DFT results

We ran r2SCAN on BiGeO$_6$Rh in No. 163 and found that its bare plasma frequency ω$_{pl}$ is 0.33 eV, its Fermi velocity v$_F$ (rms) is 0.71 ×10⁵ m/s, its ρ$_0$ × λ is 351 ×10⁻¹⁶ Ω m², its lowest plasma frequency ω$_p$ is 0.17 eV, its largest principal value of ω$_p$ is 0.38 eV and its ρ$_{0λ}$ along the best axis is 258 ×10⁻¹⁶ Ω m².

We ran r2SCAN on CeN$_5$PPm$_2$ in No. 140 (remark: 4f levels left out) and found that its calculated smallest direct gap is 0.50 eV.

When AgCl$_3$Cs in No. 139 is calculated with r2SCAN+rVV10, the absorption cross section per unit volume of a small sphere in water from 400 to 700 nm is 17 μm²/μm³ and the absorption cross section per unit volume of a small sphere in water from 700 to 1350 nm is 34 μm²/μm³.

We ran r2SCAN on BaF$_7$Ta in No. 205 and found that its formation energy relative to the convex hull is 0.0 meV atom⁻¹, its cohesive energy is 5.64 eV/atom, its ρ$_{calc}$ is 6.16 g/cm³ and its formation energy per atom including spin-orbit coupling is -3.849 eV/atom.

We ran r2SCAN+rVV10 shifted to the HSE06 gap on RbTlRhCl6 in P312 and found that its n(0) is 2.15, its high-frequency dielectric constant is 4.64, its birefringence in the long-wavelength limit is 0.201, its birefringence at 589 nm is 1.609, its direct absorption edge (α = 1 μm⁻¹) is 0.92 eV and its calculated absorption threshold measured from the band-gap energy is 0.07 eV.

We ran r2SCAN on Cu$_5$MgPd$_6$ in No. 65 and found that its mean net atomic charge of Mg from Bader analysis is 1.60 e, its mean net atomic charge of Pd from Bader analysis is -0.44 e and its mean net atomic charge of Cu from Bader analysis is 0.21 e.

We ran r2SCAN on Bi$_4$F$_{13}$Fr in No. 82 and found that its m*$_{DOS}$ (electrons) is 3.8 m₀, its electron effective density of states (Nc) at 300 K is 1.9e+20 per cm³, its energy separation between the two lowest conduction bands is 0.35 eV, its hole effective mass m$_h$* is 6.7 m₀, its hole DOS mass m$_{dh}$ is 9.6 m₀ and its effective density of states at the valence band edge at 300 K is 7.5e+20 per cm³.

We ran r2SCAN on Re$_4$V$_5$ in No. 139 and found that its nearest-neighbour V–Re distance is 2.61 Å and its V–V nearest-neighbor distance is 2.61 Å.

When Ge$_2$PtZr$_6$ in No. 189 is calculated with r2SCAN, the bare plasma frequency ω$_{pl}$ is 3.01 eV, the Fermi velocity v$_F$ (rms) is 2.87 ×10⁵ m/s, the ρ$_0$ × λ is 16.4 ×10⁻¹⁶ Ω m², the lowest plasma frequency ω$_p$ is 1.97 eV, the largest principal value of ω$_p$ is 4.41 eV and the ρ$_{0λ}$ along the best axis is 8.02 ×10⁻¹⁶ Ω m².

When HfVO4F in C2/m is calculated with r2SCAN, the hole mass 7° off the c-axis is 3.9 m₀ and the valence-band hole effective mass at an angle of 7° to the reciprocal axis a* is 12 m₀.

When Cu$_3$Ga$_5$Y$_2$ in No. 72 is calculated with r2SCAN, the average interband ε₂ between 800 and 2500 nm is 29.

When C$_5$H$_5$CoN$_7$O$_2$ in No. 14 is calculated with r2SCAN+rVV10, the principal component of the electric field gradient at the cobalt site is -10.8 ×10²¹ V/m², the EFG asymmetry parameter η at the Co site is 0.70, the modulus of the cobalt nuclear quadrupole coupling e²Qq/h is 110 MHz and the highest NQR transition frequency for Co is 22.3 MHz.

We ran r2SCAN on Au$_2$Ca$_3$Ga in No. 123 and found that its (ρλ)_max (worst transport axis) is 16.9 ×10⁻¹⁶ Ω m².

When CCr$_2$ in No. 164 is calculated with r2SCAN, the interband ε$_2$ at 0.5 eV is 65, the interband ε$_2$ at 0.75 eV is 28, the interband ε$_2$ at 1 eV is 26, the interband ε$_2$ at 1.25 eV is 34, the interband ε$_2$ at 1.5 eV is 35 and the interband ε$_2$ at 2 eV is 32.

We ran r2SCAN on Pd2Cu6Ge in C2/m and found that its absorption cross section per unit volume of a small sphere in water from 400 to 700 nm is 19 μm²/μm³ and its absorption cross section per unit volume of a small sphere in water from 700 to 1350 nm is 4.4 μm²/μm³.

We ran r2SCAN on Cr$_2$Ga$_3$V$_3$ in No. 44 and found that its nearest-neighbour V–Cr distance is 2.47 Å, its nearest-neighbour Cr–Ga distance is 2.59 Å and its nearest-neighbour V–Ga distance is 2.63 Å.

When CuFrNpTe$_3$ in No. 63 is calculated with r2SCAN+rVV10, the formation enthalpy is -1.00 eV/atom.

When InO$_6$RuSr$_2$ in No. 14 is calculated with r2SCAN, the single-crystal elastic constant C11 is 245 GPa, the single-crystal elastic constant C12 is 125 GPa, the single-crystal elastic constant C13 is 120 GPa, the single-crystal elastic constant C22 is 240 GPa, the single-crystal elastic constant C23 is 99.4 GPa and the single-crystal elastic constant C33 is 265 GPa.

We ran r2SCAN+rVV10 on Ag2CdSnTe4 in I-42m and found that its pressure derivative of the band gap is 38.4 meV/GPa, its calculated band gap volume deformation potential is -1.71 eV, its calculated hydrostatic deformation potential of the lowest direct gap (dE/d ln V) is -1.71 eV and its bulk modulus is 44.5 GPa.

We ran r2SCAN on MoMn4SiC in Cmc21 and found that its net spin moment is 0.29 μB/atom.

We ran r2SCAN on InLa$_4$Ru in No. 216 and found that its absorption cross section per unit volume of a small sphere in water from 400 to 700 nm is 14 μm²/μm³ and its absorption cross section per unit volume of a small sphere in water from 700 to 1350 nm is 4.4 μm²/μm³.

When Al$_4$Ba$_2$GaZn$_3$ in No. 115 is calculated with r2SCAN, the (ρλ)_max (worst transport axis) is 34.0 ×10⁻¹⁶ Ω m².

When Ca$_2$In$_2$NSr$_2$ in No. 141 is calculated with r2SCAN, the volume is 27.4 Å3/atom.

We ran r2SCAN on InTi$_3$ in No. 221 and found that its Ti 3d partial density of states at the Fermi level per eV per Ti atom is 0.63, its In 5s partial density of states at the Fermi level per eV per In atom is 0.018 and its In 5p partial density of states at the Fermi level per eV per In atom is 0.23.